Calculated properties

## (0 1 0) Ta5ZrC6 surface [Cmmm], film 20.1 angstroms in thickness
r2SCAN results
WF: 3.57 eV

## (0 1 0) AgRuO4 surface [P-1], film 4.8 angstroms in thickness
r2SCAN+D3(BJ)-ATM results
WF: 5.58 eV

## (10-10) Ni2CoRu surface [R-3m], film 4.4 angstroms in thickness
PBEsol results
WF: 4.83 eV

## (1 1 0) TaHfC2 surface [P4/nmm], film 4.5 angstroms in thickness
r2SCAN+SOC results
WF: 3.07 eV

## (1 0 1) NbSc2Si2 surface [P4/mbm], film 13.0 angstroms in thickness
r2SCAN+SOC results
WF: 3.64 eV

## (11-20) TiHfAsP surface [P-3m1], film 7.2 angstroms in thickness
r2SCAN results
WF: 4.21 eV

## (10-10) GaMg2 surface [P-62m], film 6.7 angstroms in thickness
PBEsol results
WF: 3.96 eV

## (0 0 1) Zn2Au2Ti surface [Cmcm], film 6.5 angstroms in thickness
rev-vdW-DF2 results
WF: 4.61 eV

## Pt5Cu4 [I4/mmm], (100) surface, 12.1 Å film
r2SCAN results
WF: 4.94 eV

## Al3Ag4, (100) thin film, parent-cubic {211} orientation, thickness of about 11 Å, with replacement of the outermost silver by copper
LDA results
WF: 4.57 eV

## FrAlGe [P4/nmm], (101) surface, 7.9 Å film
TASK results
WF: 1.36 eV

## PdAuBi4 [P21/c], (010) surface, 10.2 Å film
PBEsol results
remark: doubtful: this method may have relaxed the cell to another structure than the given one
WF: 3.92 eV